First-principles data

rhombohedral WPd$_{4}$ (space group R$\bar{3}$m) by HSE06 → volume per atom 15.0 Å3/atom
hexagonal ScInSe$_{2}$ (space group P6$_{3}$/mmc), +1% equibiaxial strain in (0001) by PBEsol (remark: without LO-TO splitting) → highest optical phonon frequency at Γ 284 cm-1
tetragonal IrTaO$_{4}$ (space group I4$_{1}$md) by HSE06 → electron effective mass m* 2.21 m0
monoclinic InGaS$_{2}$ (space group P2$_{1}$/m), +1.6% equibiaxial strain in (010) by HSE06 (remark: without LO-TO splitting) → highest optical phonon frequency at Γ 426 cm-1
orthorhombic AlRuGa (space group Cmcm) by HSEsol → volume per atom 13.5 Å3/atom
La2LuSnN (space group P4/mmm, No. 123) by r2SCAN → volume per atom 24.9 Å3/atom
CsKTl2O2 (space group Cm) by PBEsol (remark: doubtful) → m$_{h}$* (harmonic average over directions) 1.545 m0
tetragonal Rb$_{2}$ZnGeSe$_{4}$ (space group I$\bar{4}$2m) by LDA → electron effective mass m* 0.44 m0
hexagonal ScAlCO (space group P6$_{3}$mc), uniaxially strained by -1.6% along [1$\bar{1}$00] by r2SCAN → a-axis lattice constant 3.211 Å, unit-cell parameter c 10.23 Å, mass per unit volume 3.600 g/cm3, average nearest-neighbor distance 1.942 Å, min. C–1NN distance 2.018 Å, distance from carbon to the furthest atom in its first coordination sphere 2.035 Å
orthorhombic CdPt$_{2}$In (space group Pmm2) by PBEsol → wavenumber of the lowest-lying optical phonon at the Brillouin zone centre (negative if imaginary) 30.61 cm-1
TiTaMg2 (space group P4/mmm), on the lattice of TiTaIn2 by SCAN+rVV10 → density of states N(E) averaged over approximately E$_{F}$ ± 0.2 eV 0.791 states/eV per atom, average electron speed at the Fermi level 3.414 10⁵ m/s, spin polarization around the Fermi energy 2.51 %, maximum site-projected spin moment 0.984 Bohr magnetons
trigonal CaLaZn$_{3}$In (space group P3m1), using the BaLaZn$_{3}$In cell parameters by HSE06 → density of states N(E) averaged over approximately E$_{F}$ ± 0.2 eV 0.531 states/eV per atom
tetragonal Cd$_{4}$ZnSeTe$_{4}$ (space group I$\bar{4}$m2), -2.25% biaxial strain parallel to (001), zero out-of-plane strain by r²SCAN0 → calculated lowest direct bandgap 2.489 eV
tetragonal Cs$_{2}$SnCl$_{4}$I$_{2}$ (space group I4/mmm) by r²SCAN+D3(BJ)-ATM+SOC → volume per atom 35.6 Å3/atom
WRu3 (space group P63/mmc), on the lattice of TaRu3 by SevenNet-l3i5 (machine-learned potential) → wavenumber of the lowest-lying optical phonon at the Brillouin zone centre (negative if imaginary) 46.57 cm-1
trigonal CaLaPd$_{2}$Sb$_{2}$ (space group P$\bar{3}$m1) by PBEsol → mass per unit volume 7.339 g/cm3, average nearest-neighbor distance 2.835 Å, a-axis lattice constant 4.528 Å, unit-cell parameter c 8.095 Å, average Ca-site bond length (12 nearest neighbors) 3.266 Å
trigonal NaCu$_{3}$O$_{2}$ (space group P$\bar{3}$m1) by LAK (remark: doubtful: it includes the strain energy of another functional's geometry) → heat of formation -0.77 eV atom⁻¹
trigonal LaPtSbO$_{6}$ (space group P312), -1.6% equibiaxial strain in (0001) by MACE-MPA-0 (machine-learned potential) → strain-induced change in total energy 4.887 meV/atom, half-trace of the in-plane stress tensor (compression negative) -3.470 GPa
tetragonal Zr$_{2}$Pd$_{2}$Ag$_{2}$InAl (space group P$\bar{4}$m2) by MACE-MPA-0 (machine-learned potential) → heat of formation -0.47 eV atom⁻¹
tetragonal RbCs$_{2}$NbO$_{4}$ (space group I$\bar{4}$2m) by r2SCAN → static dielectric constant κ 6.4
CuZn3Te4 (space group P-43m), +1% biaxial strain in the (110) plane by PBEsol → wavenumber of the lowest-lying optical phonon at the Brillouin zone centre (negative if imaginary) 55.55 cm-1
tetragonal Nb$_{5}$Ru (space group P4/mmm), +1.6% strain along the [100] axis, no transverse cell relaxation by PET-OMat-S (machine-learned potential) → wavenumber of the lowest-lying optical phonon at the Brillouin zone centre (negative if imaginary) 70.31 cm-1
NiAg7 (space group Fm-3m) by EAM (force field) → Hill-averaged shear modulus G$_{H}$ 36.63 GPa, isotropic Young's modulus in the Voigt–Reuss–Hill (VRH) scheme 99.20 GPa, C$_{11}$ 140.0 GPa, C$_{12}$ 100.0 GPa, C$_{44}$ 54.91 GPa, Poisson's ratio (Hill) 0.354
orthorhombic KInO$_{2}$ (space group Pna2$_{1}$) by LDA (remark: doubtful) → m$_{h}$* (harmonic average over directions) 1.630 m0